Computed values

At the rev-vdW-DF2 level, the TS for inward diffusion of N into Si-terminated tetragonal WSi2(112) (9.7 N nm⁻² adsorbed layer with 8 atoms per cell, most weakly bound atom, between its lowest-energy site at depth 0 to 2.15 Å and that at depth 2.15 to 4.3 Å, other atoms of the layer left on the surface) (remark: the layer reconstructs the surface, and other reconstructions may be lower) shows a N local-mode frequency, lower of two normal to the migration path, host frozen of 484 cm-1 and a N local vibrational mode (LVM) frequency, higher of two normal to the migration path, host frozen of 841 cm-1.